Simulation summary

[optB86b-vdW on r²SCAN geometries] NiAl (Pm-3m), dissolved Cr, rich limits set by the pure elements or spontaneous vacancies, ignoring other compounds (remark: the same calculation in r2SCAN missed its lab check; this route is in doubt): equilibrium activation energy Q for diffusion via Ni vacancies in the Ni-rich limit, measured from its lowest-energy site = 4.86 eV, activation energy for Ni-vacancy-mediated diffusion at equilibrium under Al-rich conditions, referenced to the most stable site = 2.48 eV
[DD-r²SCAN] monoclinic hafnium dioxide, nitrogen–nitrogen complex (N_{O}–N_{O}), on the O site with 3 Hf neighbours at a mean 2.08 Å and the O site with 3 Hf neighbours at a mean 2.08 Å, net spin 1 μB at charge +1 and 0 μB at charge 0 (remark: it has rearranged away from the named sites; one charge is never the lowest (negative U); the host also self-traps holes; such values missed their lab check): vertical luminescence energy for valence-band hole capture, initial defect charge 0 = 1.87 eV, Franck-Condon photoionization energy for hole release from charge +1 = 4.69 eV
[PBEsol on HSE06 geometries] diamond cubic elemental silicon (Fd-3m), gold–gallium complex (Au_{Si}–Ga_{Si}), charge +1, spin 1/2, about Cs symmetry, nucleus: Si with 4 Si at 2.35 to 2.36 Å, 3.75 Å from the atom with the most spin, mean of 2 alike (remark: the isotropic part lacks core polarization): ²⁹Si a_iso = -13.6 MHz, b(²⁹Si) (A∥ = a + 2b) = -3.93 MHz
[r2SCAN] ditantalum silicide (I4/mcm), freestanding 0.72 nm (100) film, 7 atomic layers, both faces Si-terminated (remark: not checked against measurements): energy per atom relative to the bulk crystal at 0 K (excess atoms referenced to diamond-structure Si) = 0.623 eV per atom, surface energy per nominal area at 0 K (excess atoms referenced to diamond-cubic Si) = 2.24 J/m2
[DLPNO-CCSD(T)/CBS//B3LYP-D4 plus ωB97M-V/SMD solvation] Si–O bond-breaking reaction of SiF3-OSiH3 (SiO2 cluster model) in water with NH2OH as the O-nucleophile, 3 further explicit waters, etchant at 1 mol/L, associative path (remark: this method missed its lab check): ΔG(INT3, adduct) vs. separated reactants at 25 °C = -0.8 kJ mol⁻¹, Gibbs free energy of the fourth intermediate (adduct) relative to the separated reactants at 25 °C = 37.9 kJ mol⁻¹, G(fifth intermediate, adduct) − G(separated reactants) at 25 °C = 26.0 kJ mol⁻¹, relative free energy of TS6 (Si-O scission, 25 °C, isolated reactants = 0) = 28.5 kJ mol⁻¹, ΔG_PC relative to isolated reactants (T = 25 °C) = 2.2 kJ mol⁻¹
[HSE06 ΔSCF on r²SCAN+rVV10 geometries] wurtzite ZnO(10-10) bearing 11.9 F per nm² after fluorination, Cl atom (bonded to 2 Zn of the surface) of reacted SiMe3Cl (split into C3H9Si (on F) and Cl (on Zn)), coverage 0.75 per nm² (remark: its lab check passed, but had no case like this; the surface is metastable, as it has a lower form; other products may be lower): Cl 2p3/2 binding energy (referenced to the vacuum level of the adsorbate-free surface, calibrated to one measured line) = 205.22 eV
[rev-vdW-DF2 + harmonic transition-state theory] inward diffusion of O at the Co/Si-terminated CoSi(100) surface, the most weakly bound atom of an adsorbed layer of 10.3 O atoms/nm² (8 per cell), with the others left on the surface, from its most stable site on the surface to that up to 2.15 Å deep (remark: not checked against measurements; metastable, as a structure with a displaced host atom lies lower; the highest saddle may be that of a move along the surface; the saddle leads to a state with another adatom moved): log₁₀ rate constant (s⁻¹) at 200 °C = -2.2, log₁₀ rate constant (s⁻¹) at 300 °C = 0.5, log₁₀ rate constant (s⁻¹) at 400 °C = 2.4
[ωB97M-V//ωB97X-D3(BJ)] gaseous Ru(CO)(PMe3), name: carbonyl(trimethylphosphine)ruthenium (remark: not checked against measurements; unsure, as CCSD(T) disagrees; a ground state's spin is unsure): vertical ionisation energy (VIE) = 5.93 eV, adiabatic ionisation energy = 5.69 eV
[r²SCAN on HSE06 geometries] wurtzite gallium(III) nitride (P6_3mc), boron–cadmium complex (B_{Ga}–Cd_{Ga}), charge 0, spin 1/2, about C1 symmetry, nucleus: Ga with 4 N at 1.93 to 2.00 Å, 4.39 Å from the atom with the most spin: ⁶⁹Ga quadrupolar coupling constant C_Q = 9.83 MHz, spin-up minus spin-down electron count in the atom's Voronoi cell = 0.010 electrons
[CCSD(T)//ωB97X-D3(BJ)] oxidative addition CoCl2(g) + CH3OH(g) → CoH(CH3O)Cl2(g) (remark: the same calculation in ωB97M-V missed its lab check on transition metals' reaction enthalpies; a large T1 diagnostic; a species has a lower, rearranged form; a species is a high-lying doublet, not what would really form): enthalpy change of the reaction at 298 K = 166.1 kJ mol⁻¹
[optB86b-vdW on r²SCAN geometries] iridium dioxide (P4_2/mnm), potassium diffusion by exchange with a vacancy, on Ir's site, paired with a vacancy of Ir (remark: the same calculation in r2SCAN missed its lab check; a structure wasn't relaxed in its final electronic state; an upper bound): activation energy of diffusion at a fixed vacancy concentration = 3.79 eV
[r2SCAN] amorphous In-Ga-Zn-O (In:Ga:Zn = 2:1:2), O atom (bonded to 2 In and 1 Ga; 3.57 Å from the defect) at an O vacancy (charge +2; the missing O was bonded to 1 In, 1 Ga and 1 Zn; nearest metals Zn at 2.7 Å, Zn at 2.7 Å, Ga at 2.8 Å, In at 3.1 Å and Ga at 3.6 Å) (remark: not checked against measurements; a learned potential made the glass; includes a lasting rearrangement of the glass; without the cell's charged background, about 0.2 eV higher per unit of positive charge; with the core hole its sign may differ): initial-state O 1s core-level shift (CLS) from the mean O binding energy in the defect-free film = 0.46 eV, change in the atom's initial-state O 1s binding energy on introducing the defect = 0.05 eV